We ran r2SCAN on BeTe (F-43m) and found that its G-modulus is 43 GPa and its tensile modulus is 103 GPa. We ran Boltzmann equation in the hybrid HSE06 on Ca2BiMnO6 (Cmc2_1, no. 36) (remark: without scattering by spins) and found that its lattice thermal conductivity anisotropy ratio κ_max/κ_min at 300 K (BTE, HSE06) is 3.21, its smallest eigenvalue of κ_lat (HSE06, phonon BTE, T = 300 K) is 0.90 W/mK and its HSE06 lattice thermal conductivity κ_lat at 300 K, averaged over x, y and z is 1.88 W/mK. When InGa2AlO6 (C2/c, no. 15) is calculated with r2SCAN, the r2SCAN phonon thermal conductivity κph in the direction of best heat conduction at 300 K is 16.79 W/mK. We ran r2SCAN on Zr2Ag3(111) surface (P4/nmm, no. 129) and found that its surface energy γ is 1.5 J/m².